{"formula": "MoCrC2", "sg": "#164", "case": "neutral V_C (site 1 of 2), vs. pure elements, 32 atoms/cell", "xc": "MACE-MPA-0 (machine-learned potential)", "formation energy [eV]": -0.03}